DFT results

1. Fe$_4$GaSc$_5$ [P4/mmm, tetragonal]: DFT-PBEsol net magnetic moment 0.22 μB/atom
2. Co$_2$GaZr Heusler alloy, ε$_{biax}$ = +2% in the (001) plane: DFT (LDA) net magnetic moment 0.09 μB/atom
3. AuC$_2$Fe$_4$Ge [P$\bar{6}$m2, hexagonal]: HISS net magnetic moment 1.49 μB/atom
4. MnRuSi [Cm, monoclinic], same cell size and shape as MnFeSi: DFT-r2SCAN net magnetic moment 0.00 μB/atom
5. L12 FePd$_3$, under 7.5 GPa pressure: WC net magnetic moment 1.06 μB/atom; vs experimental value: FePd3 (Cu3Au type, Pm-3m) at ambient pressure: saturation moment per atom = 1.1 μB (atomically ordered, low temperature)
6. CrPd$_5$Te [P4/mmm, tetragonal], under 16 GPa pressure: MVS net magnetic moment 0.00 μB/atom
7. BaLa2FeS5 [I4/mcm], spins ferromagnetic: MS-B86bl net magnetic moment 0.44 μB/atom
8. UNiP2 [P4/nmm], +1.5% biaxial strain in the (001) plane: DFT-r2SCAN net magnetic moment 0.35 μB/atom
9. Ca$_3$FeNb$_2$O$_9$ [P$\bar{3}$m1, trigonal]: DFT-PBEsol net magnetic moment 0.27 μB/atom
10. CrNaS$_2$ [P$\bar{3}$m1, trigonal]: DFT-r2SCAN net magnetic moment 0.75 μB/atom
11. CrMnP$_2$ [P6$_3$/mmc, hexagonal]: r2SCAN-L net magnetic moment 0.46 μB/atom
12. Cl$_4$Li$_2$Mn [I$\bar{4}$2m, tetragonal], ε$_{biax}$ = +1.6% in the (001) plane: DFT (LDA) net magnetic moment 0.71 μB/atom
13. FeHfMg$_4$ [F$\bar{4}$3m, cubic]: DFT-PBEsol (remark: not the ground state) net magnetic moment 0.13 μB/atom
14. MnAu4Mg3 [I4/mmm], +2.25% biaxial strain in the (001) plane: DFT-r2SCAN net magnetic moment 0.55 μB/atom
15. CoGeLa [P4/nmm, tetragonal], biaxially strained by -2.25% in the (001) plane, cell otherwise fixed: DFT-r2SCAN (remark: doubtful: it relaxed to a cell whose proportions differ from the given one's by over 8%) net magnetic moment 0.34 μB/atom
16. Al$_5$Co$_2$Ir$_2$Ni [P1, triclinic], Cm ordering: SOGGA11 net magnetic moment 0.09 μB/atom
17. F$_6$OsPb [R$\bar{3}$m, rhombohedral]: DFT-r2SCAN net magnetic moment 0.25 μB/atom
18. CoNi [Pnma, orthorhombic]: HSEsol (remark: doubtful: it relaxed to a cell whose proportions differ from the given one's by over 8%) net magnetic moment 1.36 μB/atom; vs experimental value: Co0.5Ni0.5 (alloy, fcc, Fm-3m): saturation moment per atom = 1.173 μB (298 K)
19. C$_3$Ga$_2$Mn$_5$ [R$\bar{3}$m, rhombohedral]: DFT-PBEsol net magnetic moment 0.84 μB/atom
20. CrMn$_2$Ni [Fm$\bar{3}$m, cubic]: MS-B86bl (remark: doubtful) net magnetic moment 1.42 μB/atom
21. LaTiAl2O6 [P-3m1]: DFT (LDA) net magnetic moment 0.10 μB/atom
22. CsF$_6$KRh [P3m1, trigonal]: DFT-PBEsol net magnetic moment 0.11 μB/atom
23. MnN [I4/mmm, tetragonal], ε$_{biax}$ = +2% in the (100) plane: DFT-HSE06 net magnetic moment 0.00 μB/atom
24. MnTe$_2$ [R$\bar{3}$m, rhombohedral]: r2SCAN+rVV10 net magnetic moment 1.05 μB/atom
25. MoS$_2$Te$_2$Ti [P$\bar{6}$m2, hexagonal]: DFT (LDA) net magnetic moment 0.02 μB/atom
26. cubic Laves phase Fe$_2$La: DFT-HSE06 net magnetic moment 1.70 μB/atom
27. Cr$_2$IrRhZr$_4$ [P4/mmm, tetragonal], same cell size and shape as Nb$_4$Cr$_2$IrRh: WC net magnetic moment 0.08 μB/atom
28. CrNiF6 [R-3], -3% biaxial strain in the (0001) plane: PBEsol+SOC net magnetic moment 0.00 μB/atom
29. BaLaMn2S5 [P4/mmm], +0.75% biaxial strain in the (001) plane: OFR2 net magnetic moment 0.99 μB/atom
30. AsNiPt$_5$ [P4/mmm, tetragonal]: BEEF-vdW net magnetic moment 0.00 μB/atom
31. Co$_8$MoNb$_2$Ta [P3m1, trigonal], under 10 GPa pressure: DFT-PBEsol (remark: doubtful) net magnetic moment 0.06 μB/atom
32. Co2NiAg3 [P3m1]: MGGAC net magnetic moment 0.73 μB/atom